Computed values

crystal & space group & system & method & result \\
\hline
SiC & P3m1 & -2% biaxial strain in the (11-20) plane & MEAM (force field) & energy relative to the unstrained cell 12.57 meV/atom; mean in-plane stress, positive in tension -9.816 GPa \\
rhombohedral Ga$_5$N$_3$P$_2$ & R3m & -1.5% biaxial strain in the (0001) plane & SevenNet-l3i5 (machine-learned potential) & energy relative to the unstrained cell 3.180 meV/atom; mean in-plane stress, positive in tension -2.254 GPa \\
monoclinic CuAsSe$_4$ & C2/m & +1.8% shear strain between [100] and [010] & PET-OMAD-S (machine-learned potential) & energy relative to the unstrained cell -4.502 meV/atom; shear stress -0.367 GPa \\
K2NaLaF6 & I4/m & +1.5% biaxial strain in the (001) plane, other dimensions held & SevenNet-l3i5 (machine-learned potential) & energy relative to the unstrained cell 1.443 meV/atom; mean in-plane stress, positive in tension 0.782 GPa \\